ωB97X-D3(BJ) run on gaseous InBr3(thf)⁻, doublet, anion of: tribromo(tetrahydrofuran)indium finished: shortest center-to-ligand In-Br distance = 2.643 Å, longest In–Br distance from the central atom to a ligand = 2.677 Å, d(In–O) = 2.435 Å, smallest angle subtended at indium by two bonded bromine atoms = 117 deg, largest ∠Br–In–Br = 119 deg, smallest Br–In–O bond angle = 80 deg
r²SCAN+rVV10//rev-vdW-DF2 run on SiCl2N(C(CH3)(NCH3))(CH3) adsorbed on Ni/Si-terminated NiSi(111) (remark: the same calculation in rev-vdW-DF2 missed its lab check) finished: formation energy with gas-phase CH4, NH3, SiH4, HCl and H2 molecules as reference = 0.21 eV
r²SCAN ΔSCF on r²SCAN+rVV10 geometries run on clean (100) surface of TiN, surface N atom (bonded to 5 Ti, and to Si of the adsorbate; level with the adsorbate-free surface's top heavy atom) beside intact adsorbed Si2H6, coverage 0.86 per nm² (remark: its lab check passed, but had no case like this) finished: N 1s binding energy (referenced to the Fermi level, calibrated to one measured line) = 397.49 eV, binding energy offset of the nitrogen 1s photoemission peak from the substrate's own peak = 0.28 eV, initial-state contribution to the substrate-referenced nitrogen 1s binding-energy shift = 0.03 eV, core-hole screening contribution to the N 1s BE shift relative to the substrate signal = 0.25 eV
r²SCAN+rVV10 run on an antiparallel bilayer of HfSe2 midway between AbC AcB and AbC BaC stacking, at +2% biaxial strain, sites lettered from the bottom, anions in capitals (remark: not checked against measurements) finished: stacking energy ΔE_stack relative to the AbC AcB registry = 13.50 meV per unit cell, interlayer distance between facing atomic planes = 3.300 Å
r²SCAN+rVV10//rev-vdW-DF2 run on CH3C(O)CHCCH* → CH3CCHCCH* + O* on Mo(321) (remark: not checked against measurements) finished: reaction energy with each species adsorbed separately = -1.56 eV
DFT (r2SCAN) run on amorphous InGaZnO4 (cooled at 270 K/ps), O atom (bonded to 1 In, 1 Ga and 2 Zn; 3.63 Å from the defect) at an O vacancy holding two H (charge +2; as one H on metal and a hydroxyl; the missing O was bonded to 2 In and 1 Ga; nearest metals Ga at 1.8 Å, In at 2.4 Å, Zn at 2.9 Å, In at 3.0 Å and In at 3.7 Å) (remark: such values missed their lab check; a learned potential made the glass) finished: C_Q(¹⁷O) = -2.93 MHz, ηQ = 0.37
RPBE//rev-vdW-DF2 run on H elimination from cyclo[CH(SiH3)CHCHCHCH]* to give cyclo[CH(SiH2)CHCHCHCH]* + H* on the Si-terminated (011) face of RhSi in the MnP structure (b < a < c) (remark: the barrier may be too low, as DFT didn't follow the whole path; it probably has a faster way to split) finished: Ea,app (from the gas-phase reactant) = -0.04 eV
ωB97M-V/SMD//B3LYP-D4 with no outer waters run on the aqueous conversion of [Ga(N2H5)(OH)(H2O)4]³⁺ (octahedral, singlet, ligand bound by 1 amine N, protonated at amine N) to [Ga(N2H4)(H2O)5]³⁺ (octahedral, singlet, ligand bound by 1 amine N), balanced by liquid water; ligand, in any protonation state: hydrazine (remark: not checked against measurements) finished: ΔG⦵ at 25 °C = 5.0 kJ mol⁻¹